TiPt₂Al (No. 123), -3% biaxial strain in (001), no Poisson relaxation by rev-vdW-DF2 -> electronic DOS in a window of about ±0.2 eV centered on the Fermi energy 0.568 states/eV per atom, ⟨vF⟩ 4.123 10⁵ m/s, E(ε) − E(0) 37.57 meV/atom, average of the two in-plane principal stresses (tension taken as positive) -14.57 GPa
HfTiSe₃Te (No. 8) by r2SCAN-L -> electronic DOS in a window of about ±0.2 eV centered on the Fermi energy 0.223 states/eV per atom
Fe₃Zn (No. 139) by WC -> electronic DOS in a window of about ±0.2 eV centered on the Fermi energy 0.740 states/eV per atom, ⟨vF⟩ 3.056 10⁵ m/s, spin polarization around the Fermi energy -24.49 %, max. atomic spin moment ms 2.379 μ_B
PrLi₂In (No. 225) by PBEsol -> electronic DOS in a window of about ±0.2 eV centered on the Fermi energy 1.930 states/eV per atom, ⟨vF⟩ 0.671 10⁵ m/s, spin polarization around the Fermi energy 81.07 %, Voigt–Reuss–Hill shear modulus 30.22 GPa, Young's modulus (Voigt–Reuss–Hill average) 71.92 GPa, C11 75.21 GPa
Pt₂Al₃ (No. 164), under uniaxial strain of +2% in the [112̄0] direction by PBEsol -> electronic DOS in a window of about ±0.2 eV centered on the Fermi energy 0.177 states/eV per atom, E(ε) − E(0) 3.696 meV/atom, uniaxial stress (+ tensile, − compressive) 3.967 GPa
Mn₂Hf₃Si₄ (No. 12), +2.25% biaxial strain in (001), no Poisson relaxation by r2SCAN -> electronic DOS in a window of about ±0.2 eV centered on the Fermi energy 0.506 states/eV per atom, average of the two in-plane principal stresses (tension taken as positive) 8.455 GPa
ZrVNi₂Ge₄ (No. 99), in the unit cell of ZrTiNi₂Ge₄ by r2SCAN -> electronic DOS in a window of about ±0.2 eV centered on the Fermi energy 0.527 states/eV per atom, spin polarization around the Fermi energy -25.77 %, max. atomic spin moment ms 1.181 μ_B
Si₂C₃ (No. 74), ε_biax = +2.4% in the (010) plane by GFN1-xTB (tight binding) (remark: doubtful: the k-mesh, or the interpolation on it, may be too coarse) -> electronic DOS in a window of about ±0.2 eV centered on the Fermi energy 0.214 states/eV per atom